{"compound": "monoclinic Hf2CuBeAl2", "space_group": "C2/m", "method": "r2SCAN", "rms Fermi velocity [10⁵ m/s]": 4.30, "plasma energy along the a direction [eV]": 4.23, "plasma frequency ωp along b [eV]": 4.28, "c-axis plasma energy ħω_p [eV]": 4.05}
{"compound": "orthorhombic Ni5Al6", "space_group": "Immm", "method": "r2SCAN", "rms Fermi velocity [10⁵ m/s]": 5.42}
{"compound": "tetragonal SrCu2Al2", "space_group": "I4/mmm", "method": "r2SCAN", "rms Fermi velocity [10⁵ m/s]": 7.31}